DFT results

* rhombohedral cobalt metastannate [R3̄], under uniaxial strain of -1% in the [0001] direction: BEEF-vdW largest spin moment on one atom 2.615 μB, energy relative to the unstrained cell 0.652 meV/atom, uniaxial stress, positive in tension -1.532 GPa
* trigonal ordered In₀.₈₇₅Ga₀.₁₂₅Se₀.₅S₀.₅ [P3m1], under uniaxial strain of +1.5% in the [0001] direction: r2SCAN+D4 calculated band gap 1.14 eV